DFT results

PbCdNaSb (space group F4̄3m, #216) by LAK -> formation energy -0.1 eV per atom